Crystal, Space group, Functional, Result, experiment
Ti7Sn4, R-3m, r²SCAN+rVV10, crystallographic density D_x 6.43 g cm⁻³; energy above the lowest-energy combination of other phases 34 meV per atom; E_coh 4.78 eV atom⁻¹; density of states at the Fermi level 0.53 per eV per atom, -
Mg7Sn, P-6m2, r²SCAN, crystallographic density D_x 2.66 g cm⁻³; energy above the lowest-energy combination of other phases 54 meV per atom; E_coh 1.95 eV atom⁻¹; density of states at the Fermi level 0.43 per eV per atom, -
Ni2FeSe4, C2/m, r²SCAN, crystallographic density D_x 6.50 g cm⁻³; energy above the lowest-energy combination of other phases 48 meV per atom; E_coh 3.78 eV atom⁻¹; density of states at the Fermi level 0.44 per eV per atom, -
InGa2Te3, C2/m, vdW-DF3-opt2, crystallographic density D_x 5.51 g cm⁻³; energy above the lowest-energy combination of other phases 18 meV per atom, -
GdZnSi, P-6m2, r²SCAN+rVV10, crystallographic density D_x 7.00 g cm⁻³; energy above the lowest-energy combination of other phases 6 meV per atom; E_coh 4.30 eV atom⁻¹; density of states at the Fermi level 0.40 per eV per atom, -
ordered Mg0.8Zn0.2S, I-4m2, r²SCAN, crystallographic density D_x 2.43 g cm⁻³; energy above the lowest-energy combination of other phases 33 meV per atom; E_coh 3.81 eV atom⁻¹, -
orthorhombic CaVO3, -, PBEsol, crystallographic density D_x 4.42 g cm⁻³; energy above the lowest-energy combination of other phases -52 meV per atom; density of states at the Fermi level 0.36 per eV per atom, "density 4.291 g/cm³ (perovskite type, X-ray cell volume)"
InTi3N2, P6_3/mmc, r²SCAN, crystallographic density D_x 6.25 g cm⁻³; energy above the lowest-energy combination of other phases 19 meV per atom; E_coh 5.78 eV atom⁻¹; density of states at the Fermi level 0.54 per eV per atom, -
SrNdAlO4, Cmcm, HSE06, crystallographic density D_x 6.23 g cm⁻³; energy above the lowest-energy combination of other phases 8 meV per atom, -
Ca3Ni3Ga8, Immm, r²SCAN, crystallographic density D_x 5.79 g cm⁻³; energy above the lowest-energy combination of other phases 65 meV per atom; E_coh 3.54 eV atom⁻¹; density of states at the Fermi level 0.36 per eV per atom, -
Ca5Ir3O12, P-62m, r²SCAN, crystallographic density D_x 6.57 g cm⁻³; energy above the lowest-energy combination of other phases -27 meV per atom; E_coh 5.45 eV atom⁻¹; density of states at the Fermi level 0.15 per eV per atom, -
Ca4MgN, Cmcm, r²SCAN+rVV10, crystallographic density D_x 1.96 g cm⁻³; energy above the lowest-energy combination of other phases 37 meV per atom; E_coh 3.05 eV atom⁻¹; density of states at the Fermi level 0.43 per eV per atom, -
Li2ZnSiS4, Pmn2_1, r²SCAN, crystallographic density D_x 2.53 g cm⁻³; energy above the lowest-energy combination of other phases 11 meV per atom; E_coh 3.81 eV atom⁻¹, -
SrLu7W8O32, P1, r²SCAN+U, crystallographic density D_x 9.50 g cm⁻³; energy above the lowest-energy combination of other phases 29 meV per atom, -
Mg2Ga2Se2S3, P-3m1, r²SCAN+rVV10, crystallographic density D_x 3.83 g cm⁻³; energy above the lowest-energy combination of other phases 2 meV per atom; E_coh 3.89 eV atom⁻¹, -
RuTa3S8, Imm2, r²SCAN, crystallographic density D_x 6.25 g cm⁻³; energy above the lowest-energy combination of other phases 43 meV per atom; E_coh 5.52 eV atom⁻¹; density of states at the Fermi level 0.28 per eV per atom, -